DFT results

At the HSE06 on r²SCAN+rVV10 geometries level, (Mg, Hf)-codoped Al0.75Sc0.25N in the rocksalt structure (8.33% and 8.33% of cation sites, respectively) (zero stress, one Al28Sc12Hf4Mg4N48 special quasirandom structure (SQS)) (remark: not checked against measurements) shows a ΔE_VBM with respect to the wurtzite phase (aligned at anion sites) of 0.62 eV and a conduction band edge position relative to the wurtzite conduction band edge, aligned at the anions of -0.62 eV.